{"compound": "Sr (strontium)", "space_group": "Im-3m, no. 229", "system": "(111) surface plane, slab thickness = 10.8 Å", "method": "DFT-PBEsol", "γ_surf [J/m^2]": 0.5}
{"compound": "platinum vanadium selenide (PtV2Se6)", "space_group": "C2/m, no. 12", "system": "freestanding sheet, 2 layers thick", "method": "HISS", "largest local magnetic moment (spin contribution) [μB]": 1.718}
{"compound": "ordered Cd0.75Hg0.25S0.75Se0.25", "space_group": "Cm, no. 8", "system": "Cu_Hg, 1-in-4 replacement", "method": "DFT-HSE06", "remark": "doubtful: a hybrid seldom loses a moment, so this one has probably kept a false state from its start", "calculated largest spacing between adjacent energy levels near the Fermi level [eV]": 1.351, "calculated HOMO-LUMO gap [eV]": 0.000, "cell spin magnetic moment [μB]": 0.000, "largest local magnetic moment (spin contribution) [μB]": 0.000}
{"compound": "tantalum palladium telluride (TaPdTe5)", "space_group": "Cmcm, no. 63", "system": "freestanding sheet, 1 ML", "method": "rev-vdW-DF2", "ΔH_f [eV atom⁻¹]": -0.2}
{"compound": "sodium palladium hydride (Na2PdH4)", "space_group": "I4/mmm, no. 139", "system": "neutral V_Pd, 28 atoms per supercell", "method": "DFT-HSE06", "calculated largest spacing between adjacent energy levels near the Fermi level [eV]": 2.623, "calculated HOMO-LUMO gap [eV]": 2.623}
{"compound": "AgInSe2 (silver indium selenide)", "space_group": "R-3m, no. 166", "system": "Pt_Ag, 1-in-7 replacement", "method": "DFT-PBEsol", "near-Fermi-level density of states (DOS, window half-width ≈ 0.4 eV) [states/eV per atom]": 0.301}
{"compound": "Sn2Ge5C", "space_group": "Pm, no. 6", "method": "DFT-r2SCAN", "average distance between each Ge atom and its closest neighbour [angstrom]": 2.278}
{"compound": "(100) Sc5GeTe4 surface", "space_group": "I4/m, no. 87", "system": "slab thickness = 9.1 Å", "method": "DFT-PBEsol", "electron work function [eV]": 3.4}
{"compound": "wurtzite cadmium selenide", "space_group": "P6_3mc, no. 186", "system": "Nb_Cd, 12.5% Nb doping", "method": "DFT-r2SCAN", "remark": "doubtful: the moment doesn't fit the electron count, so bands are partly filled on this k-mesh", "cell spin magnetic moment [μB]": 2.594, "largest local magnetic moment (spin contribution) [μB]": 1.726}
{"compound": "Lu2Ge2O7 (lutetium pyrogermanate)", "space_group": "C2/m, no. 12", "system": "(110) surface plane, slab thickness = 5.4 Å", "method": "HLE16", "CBM depth below vacuum [eV]": 3.6}
{"compound": "PdNi2Sn4", "space_group": "R-3m", "system": "(10-11) surface, 10.6 Å film", "method": "DFT-r2SCAN", "mean NN distance [angstrom]": 2.602, "film thickness t from the outermost nuclear positions [angstrom]": 9.183, "smallest interatomic separation [angstrom]": 2.551}
{"compound": "RhAgP2O8", "space_group": "C2/m, no. 12", "method": "DFT-PBEsol", "near-Fermi-level density of states (DOS, window half-width ≈ 0.4 eV) [states/eV per atom]": 0.510, "largest local magnetic moment (spin contribution) [μB]": 0.003}
{"compound": "CsVS2O8", "space_group": "P-3, no. 147", "method": "DFT-PBEsol", "length of lattice vector a [angstrom]": 4.893, "c [angstrom]": 8.784}
{"compound": "CoNi2Pt2Pd", "space_group": "I-4m2", "method": "DFT-r2SCAN", "ΔH_f [eV atom⁻¹]": -0.1}
{"compound": "Mg2La3Pt2AuIn", "space_group": "Amm2, no. 38", "system": "neutral Mg_In, 36 atoms per supercell", "method": "WC", "near-Fermi-level density of states (DOS, window half-width ≈ 0.4 eV) [states/eV per atom]": 0.697}
{"compound": "Ba2Au4ZnGa3 intermetallic", "space_group": "C222, no. 21", "method": "optPBE-vdW", "near-Fermi-level density of states (DOS, window half-width ≈ 0.4 eV) [states/eV per atom]": 0.533}
{"compound": "HfTeSe4", "space_group": "C2/m, no. 12", "system": "freestanding sheet, 2 layers thick", "method": "r2SCAN+D3(BJ)", "cleavage energy E_cl [J/m^2]": 0.3}
{"compound": "zinc niobium fluoride (ZnNbF6)", "space_group": "R-3, no. 148", "system": "(11-20) surface plane, slab thickness = 10.5 Å", "method": "DFT-r2SCAN", "mean NN distance [angstrom]": 1.943, "film thickness t from the outermost nuclear positions [angstrom]": 9.691, "smallest interatomic separation [angstrom]": 1.851}
{"compound": "Cs2CuMnI2Cl4", "space_group": "Fmmm, no. 69", "method": "M06-SX", "net magnetic moment μ [Bohr magnetons per atom]": 0.4}
{"compound": "FeC6N6H8O2", "space_group": "C2/m", "method": "HISS", "remark": "doubtful", "calculated largest spacing between adjacent energy levels near the Fermi level [eV]": 4.584}
{"compound": "Cu2GeTe3", "space_group": "Cm", "system": "Be substituting for Ge, 1 in 5", "method": "PET-OMAD-S (machine-learned potential)", "substitution energy [eV]": -0.4}
{"compound": "Ge6SnSe8", "space_group": "R-3, no. 148", "method": "rVV10", "lowest optical phonon frequency at Γ (imaginary shown as negative) [cm^-1]": 44.16}
{"compound": "Zn3Se2Te", "space_group": "Cc, no. 9", "method": "HSE12", "calculated VBM–CBM gap [eV]": 2.5}
{"compound": "filled β-Mn-type Mo3Ni2N", "system": "neutral V_Ni, 24 atoms per supercell", "method": "BEEF-vdW", "remark": "doubtful: the average over energy may be far from the value at the Fermi level itself, and can even change the other way", "near-Fermi-level density of states (DOS, window half-width ≈ 0.4 eV) [states/eV per atom]": 0.689}